| Compound | Symmetry | Functional | Remark | Result |
|---|---|---|---|---|
| Ni3PdSi4 | P21/m | r²SCAN | - | density ρ 6.48 g/cm³; E_compound − E_competing phases 31 meV per atom; cohesion energy 5.04 eV atom⁻¹; density of states at the Fermi level 0.27 per eV per atom |
| SmAl4C3N | Cm | r²SCAN | 4f levels left out | calculated lowest direct bandgap 1.23 eV |
| (331)-oriented ZrCuSb surface | F-43m | r²SCAN | - | surface energy γ 0.46 J m⁻² |
| HfTe4 | P21/m | HSE | - | calculated lowest direct bandgap 0.74 eV; calculated band gap with SOC 0.41 eV |